How well do first-principles methods describe N (P63/mmc)?

Density. Calculations give 1.075 g/cm³ with HSE06+D3. In the lab it is 0.987 g/cm³ (hexagonal, 40 K, X-ray), 0.982 g/cm³ (β, hcp, 45 K, X-ray diffraction) and 0.995 g/cm³ (β, hexagonal, X-ray).

Lattice constant a. Calculations give 3.668 Å with HSE06+D3. In the lab it is 4.03 Å (hexagonal, 39 K).